First-principles data

Crystal; Symmetry; Case; Functional; Remark; Result
cubic HfMnIrRh; F-43m; -; PBEsol; -; "DOS near EF (about ±0.2 eV) 0.330 states/eV per atom; average vF 3.995 10⁵ m/s; spin polarization ratio near the Fermi energy -42.42 %; Voigt–Reuss–Hill shear modulus 66.65 GPa; polycrystalline Young's modulus (Hill) 180.8 GPa; elastic tensor component C11 251.4 GPa"
tetragonal AlLaSn; I4/mmm; -; AM05; doubtful: the average over energy may be far from the value at the Fermi level itself, and can even change the other way; DOS near EF (about ±0.2 eV) 0.620 states/eV per atom
alpha-molybdenum diboride; -; -; HSE06; -; "DOS near EF (about ±0.2 eV) 0.396 states/eV per atom; average vF 7.654 10⁵ m/s"
hexagonal Hf4Al3; P6/mmm; -; TM; -; DOS near EF (about ±0.2 eV) 0.399 states/eV per atom
tetragonal BaAuZn2Sn; I4mm; -; SG4; -; DOS near EF (about ±0.2 eV) 0.399 states/eV per atom
tetragonal Ta2NbRu; P4/mmm; -; OFR2; -; "DOS near EF (about ±0.2 eV) 0.497 states/eV per atom; average vF 5.600 10⁵ m/s"
ThCr2Si2-type SrRh2As2; -; uniaxial strain ε = +2.4% along [001]; HSE06; -; "DOS near EF (about ±0.2 eV) 0.354 states/eV per atom; energy relative to the unstrained structure 2.534 meV/atom; uniaxial stress (tension positive) 1.787 GPa"
orthorhombic Mo4Cu3Pt; Fmm2; keeping the Mo4Ir3Pt lattice; rev-vdW-DF2; -; DOS near EF (about ±0.2 eV) 0.704 states/eV per atom
Cu2Pt; Fd-3m; -; PBEsol; -; "DOS near EF (about ±0.2 eV) 0.343 states/eV per atom; Drude plasma energy ħω_p averaged over directions 6.319 eV; product of resistivity and electron mean free path, averaged over directions 9.534 10⁻¹⁶ Ω m²"
SnSiC; P-3m1; -; SOGGA; -; DOS near EF (about ±0.2 eV) 0.136 states/eV per atom
cubic NbTi2; Fd-3m; keeping the NbV2 lattice; HSE06; -; DOS near EF (about ±0.2 eV) 1.648 states/eV per atom
tetragonal MgLaZnIn2; I4mm; -; AM05; -; DOS near EF (about ±0.2 eV) 0.291 states/eV per atom
monoclinic SbTe5; P2/m; biaxially strained by +3% in the (001) plane; HSE06; doubtful: the k-mesh, or the interpolation on it, may be too coarse; DOS near EF (about ±0.2 eV) 0.347 states/eV per atom
hexagonal V4SnC2Se; P-6m2; -; LDA+U; -; DOS near EF (about ±0.2 eV) 0.688 states/eV per atom
tetragonal Ni4AuSn3; P4/mmm; -; r2SCAN+rVV10; -; DOS near EF (about ±0.2 eV) 0.411 states/eV per atom
Sr2PtAl; R3m; -; AM05; -; "DOS near EF (about ±0.2 eV) 0.831 states/eV per atom; average vF 4.090 10⁵ m/s"